Q: What does PBE give for Au in R-3m?
A: The DOS near E_F (about ±0.4 eV) is 0.293 states/eV per atom, the polarization-averaged intraband plasma energy is 9.015 eV, the unscreened plasma energy in the basal plane is 9.015 eV, the intraband plasma energy for polarisation parallel to the c axis is 9.015 eV, the product of resistivity and electron mean free path, averaged over directions is 8.419 10⁻¹⁶ Ω m² and the basal-plane ρλ is 8.411 10⁻¹⁶ Ω m².
Measurements on Au (Fm-3m) find a plasma energy of 9.01 eV (unscreened Drude value), a plasma energy of 8.83 eV (optical constants) and a plasma energy of 9 eV (approximate, Drude plasma energy).

Task: estimate the PBE result for a sheet of Ta3SeS5.
Answer: DOS near E_F (about ±0.4 eV) 0.430 states/eV per atom

Q: What does PBEsol give for the tantalum niobium nitride Ta5NbN6 in P-62m, hexagonal?
A: The DOS near E_F (about ±0.4 eV) is 0.109 states/eV per atom.

Task: estimate the rev-vdW-DF2 result for SnTe2 in I41/amd.
Answer: DOS near E_F (about ±0.4 eV) 0.696 states/eV per atom

Q: What does LDA give for In substituting for Mo (site 1 of 3) in NbMo3S8 in Pmm2 (1 in 6)?
A: The DOS near E_F (about ±0.4 eV) is 0.492 states/eV per atom.

Task: estimate the r2SCAN result for a neutral Si vacancy in FeB-type TiSi in Pnma (32-atom cell).
Answer: DOS near E_F (about ±0.4 eV) 0.530 states/eV per atom

Task: estimate the r2SCAN+rVV10+SOC result for NbWSeSTe2 in P3m1, trigonal (remark: doubtful: the average over energy may be far from the value at the Fermi level itself, and can even change the other way).
Answer: DOS near E_F (about ±0.4 eV) 0.425 states/eV per atom

Q: What does r2SCAN give for C15 Zn2Hf in Fd-3m, cubic (remark: doubtful)?
A: The DOS near E_F (about ±0.4 eV) is 0.841 states/eV per atom.

Q: What does PBE give for carbon substituting for nitrogen (C(N)) in AlInNSb in R3m, rhombohedral (1-in-7 replacement) (remark: doubtful)?
A: The DOS near E_F (about ±0.4 eV) is 0.219 states/eV per atom.

Q: What does LDA give for aluminum substituting for germanium (Al(Ge)) (site 6 of 6) in tin germanide Sn2Ge3 in Cm, monoclinic (1-in-18 replacement)?
A: The DOS near E_F (about ±0.4 eV) is 0.127 states/eV per atom.

Q: What does rev-vdW-DF2 give for Se substituting for I (next to 4 Hf) in Hf2P3I3 in Pm (8.33% Se)?
A: The DOS near E_F (about ±0.4 eV) is 0.240 states/eV per atom.

Q: What does LDA give for arsenic substituting for selenium (As(Se)) (site 4 of 4) in tantalum tungsten selenide TaWSe4 in P-3m1, trigonal (1-in-24 replacement)?
A: The DOS near E_F (about ±0.4 eV) is 0.381 states/eV per atom.

Q: What does PBE give for MoSiAs in P4/nmm, tetragonal?
A: The DOS near E_F (about ±0.4 eV) is 0.567 states/eV per atom.

Q: What does optB88-vdW give for Ti3C2Si in P63/mmc, hexagonal?
A: The DOS near E_F (about ±0.4 eV) is 0.320 states/eV per atom.

Q: What does PBE give for a neutral indium-site vacancy (V(In)) (next to 1 As and 3 Sb) in In4BAs2Sb3 in Cm, monoclinic (calculated in a cell of 30 atoms)?
A: The DOS near E_F (about ±0.4 eV) is 0.229 states/eV per atom.

Task: estimate the PBE+D3(BJ) result for a neutral titanium interstitial (Ti(i)) in titanium molybdenum sulfide TiMoS4 in P-6m2, hexagonal (calculated in a cell of 24 atoms).
Answer: DOS near E_F (about ±0.4 eV) 0.414 states/eV per atom